Computed values

Calculations on a surface Rh atom (bonded to 9 Rh, and to Cl of the adsorbate; level with the adsorbate-free surface's top heavy atom; one of 3 alike) beside intact adsorbed SiHCl3 on adsorbate-free Rh(111) (adsorbed at a surface density of 1.01 × 10¹⁴ per cm²) with r2SCAN on r2SCAN+rVV10 geometries (remark: at best metastable, as a reacted form is lower) yield a net Bader charge of the rhodium atom in the ground state of -0.01 e and a Bader charge on Rh in the core-hole state, including the charge of the hole of -0.12 e.
Calculations on interstitial Rh diffusion in NiSi2 (Fm-3m) with DFT (r2SCAN) yield a Bader charge on Rh at the saddle point of -1.21 e, a transition-state rhodium magnetic moment of 0 Bohr magnetons, a V_rel (saddle point) of 16.6 Å³, a minimum Rh-Si distance at the transition state of 2.23 Å and a minimum Rh-Ni distance at the transition state of 2.45 Å.
Calculations on amorphous Ge2As3Se5 with one added Rh atom (charge state +1, averaged over the lowest-energy site in each cell) with DFT (r2SCAN) (remark: a learned potential made the glass; the guest binds to a flaw of the glass in some cells) yield a Bader charge of Rh of -0.04 e and a net spin moment of 0.0 Bohr magnetons.
Calculations on Rh migration by the vacancy mechanism in IrSi (Pnma) (on Ir's site, paired with a vacancy of Ir, axes b < a < c) with DFT (r2SCAN) yield a Bader charge on Rh at the saddle point of -0.82 e, a transition-state rhodium magnetic moment of 0 Bohr magnetons, a V_rel (saddle point) of -2.3 Å³, a minimum Rh-Si distance at the transition state of 2.39 Å and a minimum Rh-Ir distance at the transition state of 2.82 Å.
Calculations on amorphous Al2SiO5 with one added Rh atom (in charge state +1, mean value across supercells) with DFT (r2SCAN) (remark: a learned potential made the glass) yield a Bader charge of Rh at the transition state of migration of 0.56 e, a net spin moment at the migration saddle point of 1 Bohr magnetons, a NN distance of Rh (migration transition state, TS) of 2.10 Å and a glass strain energy at the top of the migration barrier of 0.86 eV.
Calculations on vacancy-mediated Rh diffusion in Os (P63/mmc) (substituting for Os, as a complex with a vacant Os site) with DFT (r2SCAN) yield a Bader charge on Rh at the saddle point of -0.13 e, a transition-state rhodium magnetic moment of 0 Bohr magnetons, a V_rel (saddle point) of -1.0 Å³ and a minimum Rh-Os distance at the transition state of 2.68 Å.
With DFT (r2SCAN), we obtain for amorphous Ga2O3 with one added Rh atom (charge state 0, averaged over the lowest-energy site in each cell) (remark: a learned potential made the glass; charge or spin leaves the guest in some cells) a Bader charge of Rh of 0.50 e and a net spin moment of 1 Bohr magnetons.